Computed values

crystal  space group  case  theory  result
triclinic Cr$_3$FeO$_{12}$Tb$_4$  P$\bar{1}$, No. 2  -  r2SCAN+rVV10  volume per atom 11.0 Å3/atom
alpha-SnSe  Pnma  carriers: electrons  a thermal average over PBEsol's bands (fitted to HSE06's, with spin-orbit coupling)  electron conductivity mass m*$_c$ from the HSE06 band structure 0.260 mₑ
ScVB4  P6/mmm  -  r2SCAN meta-GGA  calculated density 4.39 g/cm^3; E$_{hull}$ (compound itself excluded from the hull) -32 meV/atom; crystal binding energy relative to isolated atoms 6.44 eV atom⁻¹; DOS at the Fermi level 0.21 per eV per atom
triclinic AlSi  P$\bar{1}$, No. 2  -  r2SCAN meta-GGA  calculated density 2.29 g/cm^3; E$_{hull}$ (compound itself excluded from the hull) 138 meV/atom; crystal binding energy relative to isolated atoms 3.99 eV atom⁻¹; DOS at the Fermi level 0.02 per eV per atom